Calculated properties

[LDA] CoIr₃Ga₁₂ (space group Amm2, no. 38) (remark: doubtful: it includes the strain energy of another functional's geometry): energy of mixing from IrGa3 and CoGa3 in the P42/mnm structure = -1.383 meV/atom